Computed values

With LDA, we obtain for Fe12Pt2SiGe (I4/mmm) a near-Fermi-level density of states (DOS, window half-width ≈ 0.4 eV) of 1.081 states/eV per atom, a spin polarisation in the vicinity of the Fermi level of -13.86 % and a maximum site-projected spin moment of 2.439 μB.
Calculations on Y replacing Sc in intermetallic Sc₃Al (#194) (16.7% Y-doped) with LDA yield a near-Fermi-level density of states (DOS, window half-width ≈ 0.4 eV) of 1.348 states/eV per atom.
With PBEsol, we obtain for neutral H in an interstitial position in sodium aluminum silicide NaAlSi (#129) (biaxial ε_∥ = +0.75% on (001), 24 atoms/cell) a near-Fermi-level density of states (DOS, window half-width ≈ 0.4 eV) of 0.175 states/eV per atom.
With PBE, we obtain for Zr substituting for W (next to 1 Ge and 9 Si) in W3GeSi5 (Fmm2) (1 in 9) a near-Fermi-level density of states (DOS, window half-width ≈ 0.4 eV) of 0.213 states/eV per atom.
Calculations on fcc elemental magnesium with r²SCAN yield a near-Fermi-level density of states (DOS, window half-width ≈ 0.4 eV) of 0.428 states/eV per atom.
With LAK, we obtain for Sr₂Pd₄As₂SbP (#99) a near-Fermi-level density of states (DOS, window half-width ≈ 0.4 eV) of 0.413 states/eV per atom.
Calculations on the niobium tungsten sulfide NbWS₄ (#187) with GFN1-xTB (tight binding) yield a near-Fermi-level density of states (DOS, window half-width ≈ 0.4 eV) of 0.494 states/eV per atom.
Calculations on the tantalum niobium vanadium carbide Ta₃Nb₄VC₈ (#8) with RPBE yield a near-Fermi-level density of states (DOS, window half-width ≈ 0.4 eV) of 0.743 states/eV per atom.